{"compound": "W3MoS4Se4", "space_group": "Pm", "system": "+1.5% uniaxial strain along [010]", "method": "r2SCAN+rVV10", "electron effective mass [m_e]": 0.66}
{"compound": "Al₂PCl", "space_group": "No. 156", "method": "revTPSS", "electron effective mass [m_e]": 0.36}
{"compound": "MgGeO₂", "space_group": "No. 99", "method": "SCAN", "electron effective mass [m_e]": 0.56}
{"compound": "HfSiC₂", "space_group": "No. 160", "system": "+0.5% uniaxial strain along [1-100]", "method": "DFT-PBE", "remark": "doubtful", "electron effective mass [m_e]": 0.47}
{"compound": "ordered W₀.₅Mo₀.₅O₂", "space_group": "No. 8", "method": "DFT (LDA)", "remark": "doubtful", "electron effective mass [m_e]": 0.61}
{"compound": "NaGdTi₂O₆", "space_group": "No. 121", "method": "DFT-PBEsol", "remark": "doubtful", "electron effective mass [m_e]": 1.03}
{"compound": "In₂GaAlS₆", "space_group": "No. 146", "method": "MS2", "electron effective mass [m_e]": 0.14}
{"compound": "ZnHgI4", "space_group": "P-4m2", "method": "r2SCAN+rVV10", "electron effective mass [m_e]": 0.26}
{"compound": "ordered Cd₀.₅Zn₀.₅S", "space_group": "No. 160", "method": "DFT-PBEsol", "electron effective mass [m_e]": 0.14}
{"compound": "InAlS3", "space_group": "R3c", "system": "-1% biaxial strain in the (0001) plane", "method": "DFT-PBEsol", "electron effective mass [m_e]": 0.15}
{"compound": "LiLaHfTiO₆", "space_group": "No. 216", "method": "DFT-PBEsol", "electron effective mass [m_e]": 0.60}
{"compound": "BaHgF4", "space_group": "R-3m", "method": "DFT-PBEsol", "electron effective mass [m_e]": 0.57}
{"compound": "YSc2In2N5", "space_group": "Immm", "system": "+1.6% biaxial strain in the (001) plane", "method": "DFT-PBE", "electron effective mass [m_e]": 0.15}
{"compound": "NaSi", "space_group": "C2/c", "system": "+2.4% biaxial strain in the (001) plane", "method": "DFT-PBE", "electron effective mass [m_e]": 0.29}
{"compound": "dicalcium stannate", "space_group": "No. 55", "system": "on the lattice of Ca2PbO4", "method": "DFT-PBE", "electron effective mass [m_e]": 0.36}
{"compound": "1T-hafnium disulphide", "space_group": "No. 164", "system": "+1% uniaxial strain along [1-100]", "method": "DFT (LDA)", "remark": "doubtful", "electron effective mass [m_e]": 0.52}
{"compound": "InGa₃Al₂N₆", "space_group": "No. 8", "method": "PBE+D3", "electron effective mass [m_e]": 0.18}
{"compound": "SiO2", "space_group": "C2", "method": "PBE+D3", "electron effective mass [m_e]": 1.36, "experiment": "SiO2 (amorphous): electron mass 0.5 m_e (film, tunnelling effective mass, thermally grown thin oxide, Fowler-Nordheim tunnelling)"}
{"compound": "HfWO₅", "space_group": "No. 31", "method": "DFT-PBE", "electron effective mass [m_e]": 0.76}
{"compound": "chromium monoxide", "space_group": "No. 131", "system": "+1.6% biaxial strain in the (001) plane, other dimensions held", "method": "DFT-PBEsol", "electron effective mass [m_e]": 0.68}
{"compound": "LiCuS", "space_group": "No. 194", "system": "+2% biaxial strain in the (0001) plane", "method": "LDA (VWN)", "electron effective mass [m_e]": 0.13}
{"compound": "ordered Ge₀.₅Si₂.₅N₄", "space_group": "No. 6", "system": "+3% biaxial strain in the (001) plane", "method": "revPBE", "electron effective mass [m_e]": 0.51}
{"compound": "wurtzite boron nitride", "method": "DFT (LDA)", "electron effective mass [m_e]": 0.42}
{"compound": "ordered W₀.₇₅Mo₀.₂₅O₃", "space_group": "No. 107", "system": "+1.6% uniaxial strain along [001], other dimensions held", "method": "DFT-r2SCAN", "electron effective mass [m_e]": 0.27}
{"compound": "Ti₂ZrS₆", "space_group": "No. 164", "method": "DFT-r2SCAN", "electron effective mass [m_e]": 0.71}
{"compound": "PbAl2ZrO6", "space_group": "P4/mmm", "method": "DFT-r2SCAN", "electron effective mass [m_e]": 0.75}
{"compound": "ZnV2O6", "space_group": "C2", "system": "+1.6% biaxial strain in the (001) plane", "method": "DFT-r2SCAN", "remark": "doubtful: this method may have relaxed the cell to another structure than the given one", "electron effective mass [m_e]": 4.44}
{"compound": "Ca2ZrHfO6", "space_group": "P4/mmm", "method": "DFT-PBEsol", "electron effective mass [m_e]": 0.51}
{"compound": "Li₂ZrMoO₆", "space_group": "No. 146", "method": "DFT-PBE", "remark": "doubtful", "electron effective mass [m_e]": 1.55}
{"compound": "Si2N2O", "space_group": "Cmc21", "method": "DFT-r2SCAN", "electron effective mass [m_e]": 0.44}
{"compound": "Cs₂PtC₂", "space_group": "No. 164", "method": "DFT (LDA)", "electron effective mass [m_e]": 0.30}
{"compound": "Cs₂LiSbI₆", "space_group": "No. 225", "system": "+1.5% biaxial strain in the (001) plane, other dimensions held", "method": "PBE+D4", "electron effective mass [m_e]": 0.33}